(-111) facet of monoclinic HfO2 hydroxylated to 2.3 terminal and 2.3 bridging OH sites per nm², band of the Hf-F stretch of F bonded to Hf and Mo (mixed with the skeletal bend at Mo bonded to five F and two O; Hf-O stretch of OH bonded to two Hf; the lower in wavenumber of 2 such; one mode per cell) at the reacting site before the step O-MoF5* + H2O → O-MoF4(OH)* + HF (earlier: MoF6 binds at O-H and loses F as HF), 1.3 nm² supercell / r2SCAN+rVV10 (remark: other bonds also changed, which the equation doesn't show) / average length of the bonds undergoing the stretching vibration 2.165 Å / bond-projected interatomic force constant in Cartesian coordinates 4.4 eV/Å²
α-Al2O3(0001) (hydroxylated, bridging OH: 15.3 nm⁻²), band of the O-H stretch of weakly hydrogen-bonded OH bonded to two Al (the higher in wavenumber of 2 such; one mode per cell) at the reacting site after the step O-SiMe3* + Al2Me6 → O-Al2Me5* + SiMe4 (earlier: SiMe3(NMe2) binds at O-H and loses NMe2 as HNMe2), 1.4 nm² supercell / rev-vdW-DF2 (remark: the product may have lower forms) / average length of the bonds undergoing the stretching vibration 0.968 Å